Simulation summary

cubic intermetallic Zr3Ir (Pm-3n) by MS2 (remark: doubtful: it includes the strain energy of another functional's geometry) -> formation energy -0.43 eV atom⁻¹
SrRu2O6 (P63/mcm) by MACE-MPA-0 (machine-learned potential) -> formation energy -1.59 eV atom⁻¹
orthorhombic intermetallic MgSc3In (Cmcm) by GGA-PBEsol -> formation energy -0.26 eV atom⁻¹
Ti6CoNi2Pd3 (Cmmm) by SevenNet-l3i5 (machine-learned potential) (remark: doubtful: it relaxed to a cell whose proportions differ from the given one's by over 8%) -> formation energy -0.48 eV atom⁻¹
BaSrPt2Sn6 (Amm2) by SCAN (remark: doubtful: it includes the strain energy of another functional's geometry) -> formation energy -0.76 eV atom⁻¹
Nb3SnC (Cmcm) by PET-OMat-S (machine-learned potential) -> formation energy -0.38 eV atom⁻¹
tetragonal BeZn4S5 (beryllium zinc sulfide) (I-4m2) by GGA-PBEsol -> formation energy -0.87 eV atom⁻¹
monoclinic Hf2WTiTe8 (hafnium tungsten titanium telluride) (C2/m) by r²SCAN+rVV10 -> formation energy -0.63 eV atom⁻¹
monoclinic AlGa2P3Si3 (Cm) by BEEF-vdW -> formation energy -0.30 eV atom⁻¹
In2SbTe (P4/mmm) by MACE-MPA-0 (machine-learned potential) -> formation energy -0.18 eV atom⁻¹
Sc2Rh4Pt2B (I4/mmm) by SevenNet-0 (machine-learned potential) -> formation energy -0.86 eV atom⁻¹
orthorhombic Ge2PdPt5Si (Amm2) by r²SCAN -> formation energy -0.52 eV atom⁻¹
ZrCo2Al (Pm-3m) by r²SCAN -> formation energy -0.39 eV atom⁻¹
cubic Cs2SrMgBr6 (cesium strontium magnesium bromide) (Fm-3m) by WC (remark: doubtful: it includes the strain energy of another functional's geometry) -> formation energy -1.96 eV atom⁻¹
rhombohedral B3CGa4V8 (R3m) by r²SCAN -> formation energy -0.45 eV atom⁻¹
rhombohedral AsB4PSb2 (R3m) by PET-MAD-S 1.6 (machine-learned potential) -> formation energy 0.11 eV atom⁻¹
tetragonal TiRu4Ge3 (titanium ruthenium germanide) (I4/mmm) by r²SCAN -> formation energy -0.47 eV atom⁻¹
MgSnN2 (Pna21) by r²SCAN (remark: doubtful: two programs disagree under PBEsol) -> formation energy -0.50 eV atom⁻¹
orthorhombic Al5Co2NiPtRu (Amm2) by r²SCAN -> formation energy -0.69 eV atom⁻¹
monoclinic intermetallic Zr5Sc3Pb8 (Cm) by r²SCAN -> formation energy -0.30 eV atom⁻¹
tetragonal intermetallic CaPt2GaSn (P4/nmm) by HSE06 (remark: doubtful: it includes the strain energy of another functional's geometry) -> formation energy -0.87 eV atom⁻¹
LiNbOsSn (F-43m) by rev-vdW-DF2 (remark: doubtful: it includes the strain energy of another functional's geometry) -> formation energy -0.16 eV atom⁻¹
monoclinic KNaRu2O6 (potassium sodium ruthenium oxide) (C2/c) by r²SCAN (remark: not the ground state) -> formation energy -1.31 eV atom⁻¹
tetragonal AgCuNaPS4 (I-4) by GGA-PBEsol -> formation energy -0.48 eV atom⁻¹
Pt3Sn2SeS9 (Cm), sheet, 1 layer by r²SCAN+D3(BJ) -> formation energy -0.45 eV atom⁻¹
trigonal SnNi2Se3 (tin nickel selenide) (P-3m1) by HSE06 -> formation energy -0.36 eV atom⁻¹
cubic intermetallic Zr4CoNi3Bi4 (P-43m) by HSE06 -> formation energy -0.44 eV atom⁻¹
orthorhombic intermetallic BaMg6Ag2Au2 (Amm2) by GGA-PBEsol -> formation energy -0.38 eV atom⁻¹
tetragonal intermetallic MnFe8 (I4/mmm) by HSE06 (remark: doubtful: it includes the strain energy of another functional's geometry) -> formation energy 0.27 eV atom⁻¹
orthorhombic intermetallic PdAu2In6 (Immm) by GGA-PBEsol -> formation energy -0.31 eV atom⁻¹
orthorhombic intermetallic Ag7Zn2Ga2 (Imm2) by r²SCAN+SOC (remark: doubtful: it includes the strain energy of another functional's geometry) -> formation energy 0.02 eV atom⁻¹
trigonal Ba5Cr5O14 (barium chromium oxide) (P-3m1) by GGA-PBEsol (remark: not the ground state) -> formation energy -2.45 eV atom⁻¹